compound & symmetry & theory & G$_{VRH}$ [GPa] & Young's modulus E in the Hill approximation [GPa] & VRH Poisson's ratio & polycrystalline P-wave velocity [km s⁻¹] & transverse sound velocity v$_{t}$ of the polycrystalline aggregate [km s⁻¹] & elastic Debye temperature θ$_{D}$ [K] \\
\hline
Co$_{5}$Mn$_{6}$Pt & Immm, #71 & SevenNet-0 (machine-learned potential) & 47.42 & 130.7 & 0.378 & 5.254 & 2.325 & 332.9 \\
HgO$_{3}$Zn$_{2}$ & C2/m, #12 & GGA-PBEsol & 22.46 & 63.97 & 0.424 & 4.400 & 1.599 & 236.5 \\